Calculated properties

TaNbO5 (P21/m); DFT (PBEsol); theoretical maximum bandgap in the neighbourhood of the Fermi energy 1.864 eV; theoretical HOMO-LUMO energy gap ΔEHL 1.864 eV
MoPt, (001) slab, thickness ≈ 10 Å, indexed as {10-10} in the underlying hexagonal cell, Ir substituted for the outermost Pt; DFT (PBE); electronic density of states near the Fermi level (within about 0.2 eV) 0.810 states/eV per atom
GaPO4 (gallium phosphate) (I-4), (100) surface plane, 9.9-Å-thick slab; r2SCAN meta-GGA; valence band maximum below the vacuum level 8.89 eV
BP (boron phosphide) (P-6m2), 2D slab, 2-layer; rev-vdW-DF2 (remark: doubtful); electron affinity χ 4.56 eV
NaTaO3 (sodium tantalate) (R3c), (11-20) surface plane, 8.2-Å-thick slab; DFT (PBEsol); valence band maximum below the vacuum level 6.54 eV
zinc-blende GaN (F-43m), (110) surface, 6.4 Å film; DFT (PBEsol); surface formation energy 1.92 J m⁻²
ordered Hf0.2Ti0.8N (Immm); r²SCAN+rVV10; electronic density of states near the Fermi level (within about 0.4 eV) 0.393 states/eV per atom
InGaAlN3 (P3m1), neutral N vacancy (next to 3 Al and 1 In), 36-atom cell; DFT (PBE) (remark: doubtful: the moment doesn't fit the electron count, so bands are partly filled on this k-mesh); net magnetic moment of the simulation cell (spin only) 0.520 μB; maximum local spin moment 0.027 μB
Pb2TiSnO6 (Fm-3m); DFT (PBE); ⟨ε∞⟩ 7.102; long-wavelength index of refraction (isotropic average) 2.665; linear birefringence (e-ray index minus o-ray index) 0.000
Ta3VO10 (Pm), point defect N_O (site 6 of 10), N doping level: 10%; PBE+U; net magnetic moment of the simulation cell (spin only) 1 μB; maximum local spin moment 0.320 μB
Sc4InGaN6 (C2/m), point defect V_Sc^{0} (site 1 of 2), supercell size: 24 atoms; revPBE (remark: doubtful); net magnetic moment of the simulation cell (spin only) 0.228 μB; maximum local spin moment 0.138 μB
ordered Hf0.5Zr0.5S2 (C2/m), point defect Bi_Hf, site fraction 1/6; PBE+D3(BJ); cell parameter a 13.02 Å; b 3.661 Å; c lattice constant 6.335 Å; average bond length at the dopant site (6 nearest neighbors) 2.753 Å; volumetric strain based on volume per atom 0.940 %
NiAs-type SnCu(10-10) surface (P63/mmc), 14.6-Å-thick slab; SevenNet-0 (machine-learned potential); surface formation energy 0.53 J m⁻²
Hf2ZrNi3Al3 (Amm2); DFT (PBE) (remark: doubtful: it includes the strain energy of another functional's geometry); formation energy from the elements -0.64 eV atom⁻¹
WC-type MoN (P-6m2), (11-20) surface, 8.6 Å film; DFT-LDA; electronic density of states near the Fermi level (within about 0.2 eV) 0.610 states/eV per atom
ordered Zr0.75Ti0.25GeSi (C222); r²SCAN+rVV10+SOC (remark: doubtful: it includes the strain energy of another functional's geometry); mixing energy relative to TiGeSi and ZrGeSi in the F222 structure 16.00 meV/atom